Computed values

OFR2 run on CsMnC3N3 (Fm-3m), -2.25% uniaxial strain along [111] finished: net moment = 0.12 μB/atom
r2SCAN run on TiFeCo4 (F-43m, cubic) (remark: doubtful) finished: net moment = 1.43 μB/atom
HSE06 run on CrPdP (P-62m), spins 120° order finished: net moment = 0.00 μB/atom
PBEsol run on GdLiS2 (R-3m), on the lattice of GdInS2 finished: net moment = 1.75 μB/atom
BLYP run on CaMnAs (P4/nmm, tetragonal), external pressure of 4.5 GPa finished: net moment = 0.78 μB/atom
CAM-B3LYP run on C20H14MnS10 (P-1, triclinic) finished: net moment = 0.07 μB/atom
vdW-DF2 run on Co2Ag2Cu (R3m) finished: net moment = 0.60 μB/atom
r2SCAN run on BaAl2Mn2O8 (P-3, trigonal) finished: net moment = 0.46 μB/atom
HSE06 run on Na2MnSiSe4 (P-4, tetragonal), -0.5% (100) biaxial strain finished: net moment = 0.00 μB/atom
mBJ run on MgMnMo2O8 (P2, monoclinic), +1% (010) biaxial strain finished: net moment = 0.42 μB/atom
HSE06 run on PuIn3 (Pm-3m, cubic) (remark: not the ground state; doubtful) finished: net moment = 1.39 μB/atom
AM05 run on Ti8CoZn3 (P4/mmm) finished: net moment = 0.00 μB/atom
optPBE-vdW run on MnAl2 (P4/mmm) finished: net moment = 0.43 μB/atom
AM05 run on Co3Pt2 (P-3m1), -1.5% biaxial strain in the (0001) plane finished: net moment = 1.07 μB/atom
WC run on CsCl-type CoSi, uniaxially strained by -0.8% along [001] finished: net moment = 0.25 μB/atom
HSE06+D3 run on C14H8Fe2N6O4S4 (P-1, triclinic), external pressure of 6 GPa finished: net moment = 0.05 μB/atom